Simulation summary

| crystal | case | functional | remark | vertical level above valence band of monoclinic HfO2 (charge -1 to -2) [eV] | relaxation energy after the vertical transition (charge -1 to -2) [eV] | vertical level above valence band of monoclinic HfO2 (charge -2 to -1) [eV] | relaxation energy after the vertical transition (charge -2 to -1) [eV] | mass-weighted displacement ΔQ between the charge states (-1/-2) [amu^½ Å] |
|---|---|---|---|---|---|---|---|---|
| Ge on Hf's site near the interface of monoclinic HfO2(001) on amorphous SiO2 | 0.5 Å into the monoclinic HfO2 from interface 2, at a site bonded to 7 O | HSE06 hybrid DFT | one site in one model; a metastable level; this method missed its lab check; includes rebonding | 5.83 | 2.06 | 1.58 | 2.18 | 8.4 |